Calculated properties

At the transition-state theory on RPBE//r²SCAN+rVV10 level, the reaction O-W(NtBu)2(NMe2)* + H2O → O-W(NtBu)2(OH)* + HNMe2 (co-reactant's ligand exchange; following O-H* + W(NtBu)2(NMe2)2 → O-W(NtBu)2(NMe2)* + HNMe2; the grafted W is bonded to one O of the surface) on α-cristobalite SiO2(101) with 4.9 single silanols per nm² (1.63 nm² cell) (remark: r2SCAN+rVV10 missed its lab check on barriers; the products lie above the transition state) shows a log10 k (s⁻¹) for barrier crossing from the adsorbed state, 300 °C of 4.8 and a log10 k (s⁻¹) for barrier crossing from the adsorbed state, 400 °C of 5.8.
At the transition-state theory on rev-vdW-DF2//r²SCAN+rVV10 level, the reaction SiCl4(g) + H* → SiCl3* + HCl(g) (exchange with a surface group; the two bonds swap partners) at a surface Si atom on Si(110) surface covered with adsorbed hydrogen (1.25 nm² cell) (remark: not checked against measurements; another reaction may be faster) shows a log10 k (s⁻¹) for barrier crossing from the adsorbed state, 800 °C of 1.0.